Computed values

When Mo1 Nb1 W2 (F-43m) is calculated with r2SCAN+SOC, the calculated band-gap energy is 0.0 eV.
When I substituting for S in V2CS (R-3m) (1 in 7) is calculated with HSE06, the density of states N(E) averaged over approximately EF ± 0.4 eV is 0.384 states/eV per atom.
When Al3 As5 Ga3 P1 (R3) is calculated with HSE06, the density is 4.292 g/cc, the avg. NN distance rNN is 2.420 Å, the length of lattice vector a is 6.889 Å, the c-axis length is 19.64 Å and the average distance from Al to its 4 nearest neighbors is 2.442 Å.
We ran r2SCAN on a (11-20)-oriented surface of Cu1 Ge1 P1 Se1 (R3m) (5.8 Å film) and found that its γ_surf is 0.6 J/m2.